Computed values

| Formula | System | Method | Remark | Result |
|---|---|---|---|---|
| adsorbate-free Mo(110) | Hf atom (bonded to 4 F, and to Mo of the surface) of intact adsorbed HfF4, coverage 0.89 per nm² | r²SCAN on r²SCAN+rVV10 geometries | - | ground-state Bader charge of Hf 2.23 e; Bader charge of Hf with the core hole (hole charge included) 1.90 e; screening electrons gained by the adsorbate with the core hole (Bader count, which overstates charge transfer) 1.19 |
| C2H6 adsorbed on hydroxylated anatase TiO2(001), with 4.7 terminal OH per nm² | coverage 0.78 per nm², intact | RPBE-D3//r²SCAN+rVV10 | not checked against measurements; the real surface's reconstruction is left out | E<sub>ads</sub> (negative for stable adsorption) -0.32 eV |